First-principles data

Within HSE06+D3(BJ), orthorhombic HgVS2 (space group Pmc21, orthorhombic) (collinear AFM, moments changing sign from one (100) plane to the next) (remark: doubtful: it includes the strain energy of another functional's geometry) is found to have an energy relative to the solution obtained from ferromagnetic initial spins of -5.27 meV per V atom.